First-principles data

cubic Y2O3, copper atom occupying an yttrium lattice site, charge -1, spin 1/2, on the Y site with 6 O at a mean 2.28 Å, about C1 symmetry, nucleus: Y with 6 O at 2.24 to 2.37 Å, 4.06 Å from the atom with the most spin by r²SCAN on HSE06 geometries → Voronoi atomic spin population ρ 0.003 electrons
Ni dopant at a twin boundary on the (21-31) plane of hcp ruthenium, Ru-site substitution, solute areal density 3.21 nm⁻² by PBEsol + Landauer transport (remark: the same calculation in r2SCAN missed its lab check on pure metals' clean boundaries; may not be converged) → solute-induced increase in specific grain boundary resistance 0.038 fΩ m², AR 0.805 fΩ m², R̄ 54.8 %, Landauer conductance per unit area 0.6807 ×10¹⁵ S/m²
amorphous indium gallium zinc oxide with an atomic ratio of In:Ga:Zn = 5:1:3, O atom (bonded to 1 In, 1 Ga and 2 Zn; 2.49 Å from the defect) at an O vacancy (charge 0; the missing O was bonded to 1 In, 1 Ga and 1 Zn; nearest metals Ga at 1.4 Å, Zn at 1.6 Å, In at 2.1 Å, Zn at 3.3 Å and Zn at 3.4 Å) by HSE06 on r²SCAN geometries (remark: such values missed their lab check; a learned potential made the glass) → ¹⁷O quadrupolar coupling constant C_Q -2.38 MHz
amorphous indium gallium zinc oxide with an atomic ratio of In:Ga:Zn = 1:3:2, O atom (bonded to 2 Ga and 1 Zn; 2.93 Å from the defect) at interstitial H (charge +1; as a hydroxyl; nearest metals Ga at 2.3 Å, Zn at 2.4 Å, Zn at 2.5 Å, Zn at 2.7 Å and Ga at 2.9 Å) by DFT (r2SCAN) (remark: such values missed their lab check; a learned potential made the glass; includes a lasting rearrangement of the glass) → ¹⁷O quadrupolar coupling constant C_Q 4.49 MHz, asymmetry parameter η of the electric field gradient tensor 0.83